Simulation summary

When thermal ALD of Rh on Rh(100) from Rh(EtCp)(chd), then O2, then H2 (doses: 10 Pa for 2 s then 100 Pa for 10 s then 100 Pa for 10 s, with 5 s purges, chd: 1,3-cyclohexadiene) is calculated with a mean-field microkinetic model on optB88-vdW//rev-vdW-DF2 (worse than guessing on published processes) (remark: this model missed its lab check; the model has no sink for the precursor's carbon, so any that stays limits growth; saturation is unsure, as dense layers rebuild the surface; self-limited growth; the cycles swing, perhaps falsely, and their mean is taken), the net Rh growth per cycle at 200 °C is 1.9 atoms/nm².

When the RhAl film grown by thermal ALD from sequential Rh(CH2CHCH2)(CO)2 and AlH(CH3)2 exposures, in that order, on Al/Rh-terminated RhAl(110) (doses: 10 Pa for 2 s then 100 Pa for 10 s, with 5 s purges) is calculated with a mean-field microkinetic model on optB88-vdW//rev-vdW-DF2 (worse than guessing on published processes) (remark: this model missed its lab check; the model has no sink for the precursor's carbon, so any that stays limits growth; the cycles deposit an excess of the co-reactant's metal, with solid C favoured; the co-reactant alone keeps depositing its own metal), the net Rh growth per cycle at 300 °C is 0.011 atoms/nm².